Computed values

O diffusion along the (10-12)[1-210] symmetric tilt grain boundary in hcp Ru was studied in RPBE (remark: the same calculation in r2SCAN missed its lab check), where its segregation energy from the energetically most favorable site in bulk ruthenium (negative if exothermic) equals -1.19 eV.